Calculated properties

PBEsol0 predicts that Sb₄Se₃SI₄ [Pm] (remark: doubtful: it includes the strain energy of another functional's geometry) has a formation energy referenced to the P21/m phases of SbSI and SbSeI of 1.179 meV atom⁻¹.